Simulation summary

We ran LAK on r²SCAN geometries on an H atom (of a hydroxyl; nearest O at 0.989 and 1.63 Å; its O has Ga at 1.85 Å (which has 5 O), Zn at 1.94 Å (4 O)) at an O vacancy holding two H (charge +2; as one H on metal and a hydroxyl; the missing O was bonded to 3 Ga and 1 Zn; nearest metals Ga at 1.8 Å, Ga at 2.0 Å, Ga at 2.4 Å, Zn at 2.7 Å and Ga at 3.5 Å) in amorphous indium gallium zinc oxide with an atomic ratio of In:Ga:Zn = 1:4:1 (remark: such values missed their lab check, which had only other elements; a learned potential made the glass) and found that its C_Q(²H) is 0.209 MHz and its electric-field-gradient (EFG) asymmetry η is 0.09.